DFT results

cinnabar-type HgO, (10-10)-plane biaxial strain: +0.75% / vdW-DF-C09 / E_strained − E_unstrained 0.491 meV/atom / ⟨σ_∥⟩ (tension positive) 0.694 GPa
Ta₂Si [I4/mcm], under uniaxial strain of +1.6% in the [110] direction / MACE-MPA-0 (machine-learned potential) / E_strained − E_unstrained 4.040 meV/atom / uniaxial stress σ (positive in tension) 4.962 GPa
SiO2 [I41/amd], +1% uniaxial strain along [100], other dimensions held / non-SCC DFTB (tight binding) / E_strained − E_unstrained 0.915 meV/atom / uniaxial stress σ (positive in tension) 1.541 GPa
RhLaCd₂ [Cmcm], under uniaxial strain of +3% in the [010] direction, other dimensions fixed / PET-OMAD-S (machine-learned potential) (remark: doubtful: it relaxed to a cell whose proportions differ from the given one's by over 8%) / E_strained − E_unstrained 7.806 meV/atom / uniaxial stress σ (positive in tension) 3.575 GPa
fcc Pd, (111)-plane biaxial strain: -1.5% / PET-MAD-S 1.6 (machine-learned potential) / E_strained − E_unstrained 6.034 meV/atom / ⟨σ_∥⟩ (tension positive) -4.658 GPa
Al₆ZnMgEu₂ [C222], (100)-plane biaxial strain: +1.5% / PET-OMat-S (machine-learned potential) / E_strained − E_unstrained 3.466 meV/atom / ⟨σ_∥⟩ (tension positive) 1.686 GPa
In₄Sc₅Ge [P4/mmm], (110)-plane biaxial strain: -3% / PET-OMat-S (machine-learned potential) / E_strained − E_unstrained 15.28 meV/atom / ⟨σ_∥⟩ (tension positive) -3.892 GPa
Ag₂CeK₂S₄ [C2/m], under uniaxial strain of -4.5% in the [001] direction / r²SCAN / E_strained − E_unstrained 8.248 meV/atom / uniaxial stress σ (positive in tension) -2.324 GPa
SnSi5C2 [Pmm2], +5.4% shear strain between [010] and [100] / PET-OMAD-S (machine-learned potential) / E_strained − E_unstrained 9.652 meV/atom / tangential stress 3.713 GPa
Zn₄HgMg₃Se₈ [P3m1], (0001)-plane biaxial strain: -3% / PBEsol / E_strained − E_unstrained 14.38 meV/atom / ⟨σ_∥⟩ (tension positive) -3.148 GPa
MnK₂GeF₆ [R-3], (0001)-plane biaxial strain: -1% / PET-OMat-S (machine-learned potential) / E_strained − E_unstrained 0.908 meV/atom / ⟨σ_∥⟩ (tension positive) -0.891 GPa
SnAg₂MgSe₄ [I-42m], (110)-plane biaxial strain: -1.5% / PBEsol / E_strained − E_unstrained 2.685 meV/atom / ⟨σ_∥⟩ (tension positive) -1.025 GPa